First-principles data

PbGeTe$_{4}$ (I422), +0.5% (001) biaxial strain by HSE06 hybrid DFT → V/N 30.9 A^3/atom
YAuZn2Ga (I-4m2) by DFT-LDA → V/N 17.5 A^3/atom